Computed values

PBEsol predicts that Hg3 Mg2 S6 Zn1 (#156) (using the Cd2Hg3ZnS6 cell parameters) has a calculated VBM–CBM gap of 0.41 eV.
Experimentally, Ba2 Bi1 La1 O6 (C2/m) has an optical gap of 1.77 eV (monoclinic double perovskite, powder, diffuse reflectance). r2SCANh predicts that Ba2 Bi1 La1 O6 (#12) has a calculated lowest direct band-gap energy E_dir of 3.461 eV.
r²SCAN gives Fe1 Pd9 Ti2 (#123) a net magnetization of 0.38 μ_B/atom.
r²SCAN gives Al6 Ni1 Pt1 Rh4 (#12) a density of electronic states g(E) within roughly 0.4 eV on either side of the Fermi level of 0.321 states/eV per atom, an isotropic shear modulus μ (Hill approximation) of 92.85 GPa, a Hill-averaged Young's modulus of 241.9 GPa, a Poisson's ratio (Hill) of 0.303, a longitudinal sound velocity vl (polycrystalline) of 6.160 km s⁻¹ and a polycrystalline transverse sound velocity of 3.277 km s⁻¹.